* LaYS3 (P21/m): DFT-r2SCAN average net Bader charge per La atom 1.94 e, average net Bader charge per Y atom 2.03 e, average net Bader charge per S atom -1.32 e